Computed values

Compound, Symmetry, Theory, Transverse speed of sound in a polycrystal [km/s], Elastic Debye temperature [K]
CdInGaS4, Ama2, PET-MAD-S 1.6 (machine-learned potential), 2.113, 240.7
monoclinic GeHfN₈Si₄, "Pm, No. 6", GFN1-xTB (tight binding), 2.650, 386.9
hexagonal AlGaN₆Sr₆, "P6̄, No. 174", GGA-PBE, 2.885, 354.1
cubic Se₃Sr₄Te, "Pm3̄m, No. 221", GGA-PBE, 2.421, 248.0
Y4P2Se2S, P-42m, PET-MAD-S 1.6 (machine-learned potential), 1.640, 176.0
cubic C₃GeSi₄, "P4̄3m, No. 215", PET-OMat-S (machine-learned potential), 5.643, 792.1
monoclinic AlGaIn₂O₆, "Pm, No. 6", MACE-MPA-0 (machine-learned potential), 3.514, 516.6
L10 AgPd, -, MACE-MPA-0 (machine-learned potential), 1.863, 243.8
triclinic As₂Ba₂O₈Pb, "P1, No. 1", SevenNet-0 (machine-learned potential), 1.818, 234.7
monoclinic Al₂AsGa₂Sb₃, "Cm, No. 8", GGA-PBEsol, 2.585, 284.5
Os2Ru2GeSn3, P1, MACE-MPA-0 (machine-learned potential), 2.457, 319.4
orthorhombic AlCuNi₂, "Pmm2, No. 25", GGA-PBEsol, 3.063, 454.3